Task: estimate the RPBE result for the Li vacancy on Li-terminated L12 Al3Li(100) (surface atoms displaced to the lowest-energy structure found in the as-cut cell) (remark: not checked against measurements; its lowest form is Al vacancy plus Al on Li's site; this form of the face wouldn't be stable in equilibrium).
Answer: E_f^eff at 300 °C (relative to stoichiometric bulk) 0.22 eV

Q: What does RPBE give for the aluminum adatom on the aluminum-terminated (101) face of D0_22-type Al₃V (unreconstructed, termination with the lowest surface energy) (remark: not checked against measurements; this ideal face wouldn't be stable in equilibrium)?
A: The E_f^eff at 300 °C (relative to stoichiometric bulk) is -0.41 eV.

Q: What does PBEsol give for adsorbed atomic Ti on Si/Ti-terminated TiSi₂(001) (C49 structure) (without surface reconstruction) (remark: not checked against measurements; its lowest form is Ti on Si's site plus Si adatom; uses lower magnetic states in which it wasn't relaxed; this ideal face wouldn't be stable in equilibrium)?
A: The E_f^eff at 300 °C (relative to stoichiometric bulk) is 1.63 eV.

Q: What does r²SCAN give for the Ni vacancy on Al-terminated D513 Ni2Al3(0001) (ideal cut, lowest-energy termination) (remark: not checked against measurements; this ideal face wouldn't be stable in equilibrium)?
A: The E_f^eff at 300 °C (relative to stoichiometric bulk) is 0.46 eV.